Calculated properties

r²SCAN+rVV10 gives Na4Ge2Te5 in P-1 a shear modulus of 12 GPa and a Young's modulus of 30 GPa. r²SCAN+U gives AcBi2NiReO9 in Pna21 (remark: the magnetic order is undecided) a magnetic moment of 0.14 μB/atom. r²SCAN+U predicts that CoRhCl6 in C2 has a density of 3.34 g/cm³, an energy above competing phases of 31 meV/atom and a states at Fermi level of 0.71 per eV per atom. r²SCAN+U gives Mn2F5 in P-1 a density of 3.65 g/cm³ and an energy above competing phases of -5 meV/atom. Experiment gives Mn2F5 (phase not stated) a density of 3.86 g/cm³ (powder, directly measured, not X-ray). DFT-r2SCAN predicts that Fe2C in Pnnm (remark: the magnetic order is undecided) has a largest atomic moment of 1.94 μB, a magnetisation of 1.58 T, a size of the spin polarisation at Fermi level of 67 % and a lead of parallel spins over the best other order of 3 meV per magnetic atom. Measurements on Fe2C (χ, C2/c) find a saturation moment per atom of 1.17 μB. GW (G0W0 from HSE06) gives RbBiClF6 in P-1 a calculated band gap of 4.93 eV. DFT-r2SCAN predicts that RbCrH2O in Cmcm has a density of 3.44 g/cm³ and a cohesive energy of 3.26 eV/atom. vdW-DF-cx gives copper niobium selenide (Cu3NbSe4) in P-42m a volume of 21.1 Å³/atom. rev-vdW-DF2 gives gamma-palladium(II) chloride a density of 4.43 g/cm³. In experiments on PdCl2 (rhombic, Pnnm), the density is 4 g/cm³. PBEsol+DMFT at 600 K predicts that SrCoGe2O6 in R3 (double counting: following, kelvin: 600) has a magnetic ions' share of the states at the poorer edge of the gap by DMFT, taken as 0 if there is no gap or a wide band sets it of 0.0 % and a mean lasting moment of the Co atoms by DMFT of 2.9 μB. r²SCAN+rVV10 gives Cs2PbF6 in P-3m1 a shear modulus of 14 GPa and a Young's modulus of 36 GPa. DFT-r2SCAN predicts that FeAs2 in Pnnm has a density of 7.59 g/cm³, an energy above competing phases of -43 meV/atom and a cohesive energy of 3.60 eV/atom. In experiments on FeAs2 (Pnnm), the density is 7.477 g/cm³ (orthorhombic, 300 K).